DFT results

Q: What does ωB97M-V without VV10//ωB97X-D3(BJ) give for gaseous SiPh (name: phenylsilicon)?
A: The net dipole moment is 2.05 D.

Q: What does PBE0-D3(BJ) give for gaseous CH3CH(CH3)NCCHNC(CH3)CH3?
A: The molecular dipole is 1.89 D, the E_HOMO is -5.86 eV, the theoretical frontier orbital energy gap is 5.45 eV, the zero-point vibration energy is 543.9 kJ/mol and the S°(298 K) is 455 J/(mol K).

Task: estimate the rev-vdW-DF2 result for gaseous Ru(C11H18)(cod) (C11H18 has SMILES C=C(CC(C)=C([CH2-])C)[C-](C)C) (from the crystal with space group P21/c, 4 formula units per primitive cell).
Answer: permanent electric dipole moment (μ) 1.76 D and average Ru–C bond length 2.243 Å

Task: estimate the scalar-relativistic r²SCAN result for an isolated system of one neutral palladium atom and one neutral tantalum atom (lowest electronic state found, positive if the Ta end is positive).
Answer: μ(R = 1.5 Å) 1.22 D, μ(R = 1.6 Å) 1.39 D, μ(R = 1.8 Å) 1.76 D, μ(R = 2 Å) 1.87 D and μ(R = 2.2 Å) 1.61 D

Q: What does scalar-relativistic r²SCAN give for an isolated system of one neutral nitrogen atom and one neutral selenium atom (lowest electronic state found, positive if the Se end is positive)?
A: The μ(R = 0.125 Å) is 1.05 D, the μ(R = 0.15 Å) is 0.80 D, the μ(R = 0.2 Å) is 0.38 D, the μ(R = 0.25 Å) is 0.14 D, the μ(R = 0.3 Å) is -3.26 D and the μ(R = 0.35 Å) is 0.74 D.

Task: estimate the ωB97X-D3(BJ) result for gaseous Hf(OSiH3)(CH3O)(MeCp)2.
Answer: net dipole moment 2.32 D

Q: What does scalar-relativistic r²SCAN give for an isolated system of one neutral cobalt atom and one neutral arsenic atom (lowest electronic state found, positive if the As end is positive)?
A: The μ(R = 1.2 Å) is 0.42 D, the μ(R = 1.3 Å) is 0.28 D, the μ(R = 1.4 Å) is -0.23 D, the μ(R = 1.5 Å) is -0.62 D, the μ(R = 1.6 Å) is -1.33 D and the μ(R = 1.8 Å) is -1.89 D.

Q: What does PBE0-D3(BJ) give for gaseous RhCp(CO)(CNMe) (CNMe: methyl isocyanide)?
A: The permanent electric dipole moment is 4.02 D, the E_HOMO is -5.25 eV, the theoretical E_LUMO − E_HOMO is 4.85 eV, the zero point energy is 368.1 kJ/mol, the S°(298 K) is 470 J/(mol K) and the harmonic wavenumber of the strongest infrared band is 2272 cm⁻¹.